* lone tungsten adatom on suspended monolayer 1H-MoS2 with one Mo vacancy and its entire first S coordination shell of six atoms also vacant: HSE06+rVV10 on r2SCAN+rVV10 geometries (remark: the same calculation in r2SCAN+rVV10 missed its lab check; includes a lasting relaxation of the sheet; the empty opening is metastable; a lower state that displaces an atom of the sheet isn't counted) E_bind at the most favourable binding site, free-atom reference, positive when bound 8.33 eV, energy relative to an adatom on the pristine sheet at its deepest site -6.49 eV
* one W atom on free-standing graphene with a Stone-Wales defect: r2SCAN+rVV10 (remark: this method missed its lab check) E_bind at the most favourable binding site, free-atom reference, positive when bound 3.20 eV, ETS − E_free atom for penetration through the sheet -0.17 eV, relative energy of the deepest site (zero: W atom in its bulk) 5.16 eV, ΔETS for passing through the sheet (ref. bulk W) 8.19 eV, energy relative to an adatom on the pristine sheet at its deepest site -2.61 eV, energy at the through-sheet saddle point with respect to an adatom on the defect-free sheet 0.42 eV
* Cu (Fm-3m), Cl-P pair (Cl on Cu's site and P on Cu's site), 108-site supercell, 3.65 Å apart, on lattice sites 3.57 Å apart, sharing 4 host neighbours: RPBE on rescaled r2SCAN geometries (remark: the same calculation in r2SCAN missed its lab check on indium's pairs in Cu and Ag) Eb (positive if bound) 0.111 eV
* one Ta atom on suspended single-layer 1H-WSe2 containing one W vacancy: RPBE on r2SCAN+rVV10 geometries (remark: the same calculation in r2SCAN+rVV10 missed its lab check) E_bind at the most favourable binding site, free-atom reference, positive when bound 13.11 eV, energy relative to an adatom on the pristine sheet at its deepest site -11.92 eV